Simulation summary

We ran DFT-HSE06 on the (112̄0) surface plane of Ti₄SiC₂S (#187) (film thickness 4.6 Å) (remark: doubtful: it includes the strain energy of another functional's geometry) and found that its surface energy is 2.41 J/m2.